Simulation summary

Compound & Symmetry & Case & Method & Result \\
\hline
VSeO4 & P21/c & spins alternating (010) planes & r²SCAN & mean atomic volume 13 Å³ per atom \\
ordered TiGa$_{0.5}$Al$_{0.5}$ & Pmmm & +2% (001) biaxial strain & GGA-PBE & electronic DOS in a window of about ±0.2 eV centered on the Fermi energy 0.862 states/eV per atom; strain energy 7.792 meV per atom; average in-plane normal stress (+ tensile, − compressive) 4.136 GPa \\
ordered Hg$_{0.75}$Zn$_{0.25}$Se$_{0.5}$Te$_{0.25}$S$_{0.25}$ & Pm & +1% (001) biaxial strain & GGA-PBEsol & a-axis length 7.474 Å; b lattice parameter 4.318 Å; unit-cell parameter c 7.393 Å; mass per unit volume 7.296 g/cm³; average nearest-neighbor distance 2.556 Å; distance from tellurium to the closest atom in its first coordination shell 2.745 Å \\
TaVC$_2$ & P6$_3$mc & - & GGA-PBEsol & electronic DOS in a window of about ±0.2 eV centered on the Fermi energy 0.605 states/eV per atom \\